According to r²SCAN+U, MnFeSiO4 (space group Pnma) has a mean electron effective mass of 1.80 m_e.
According to r2SCAN, Ag3Ti3S8 (space group R-3m) has an interband ε2 (3 eV) of 6.0 and an interband ε2 (5 eV) of 8.6.